## skutterudite iridium triarsenide
revPBE results
cell parameter a: 8.618 Å
experiment: a = 8.467 Å (skutterudite, 298 K)